r²SCAN predicts that ordered Cd$_{0.5}$Zn$_{0.5}$SnO$_{3}$ (#146) has a cell volume per atom of 12.2 Å3/atom.

GFN1-xTB (tight binding) gives ordered Si$_{0.5}$Ge$_{0.5}$ (#11) ((001) biaxial strain, ε$_{∥}$ = +2%, ε$_{⊥}$ = 0) a strain energy per atom of 9.832 meV/atom and a mean in-plane stress σ$_{∥}$ (positive = tensile) of 3.212 GPa.